{"compound": "MgPb2As2", "space_group": "Cmc21", "method": "r2SCAN+rVV10", "n(Pb 6s) per atom summed over filled states": 1.8, "barycentre of the filled part of the Pb 6s band referenced to the valence band edge Ev [eV]": -8.15, "n(Pb 6p) per atom summed over filled states": 2.0, "n(As 4s) per atom summed over filled states": 1.7, "barycentre of the filled part of the As 4s band referenced to the valence band edge Ev [eV]": -10.54, "n(As 4p) per atom summed over filled states": 4.1}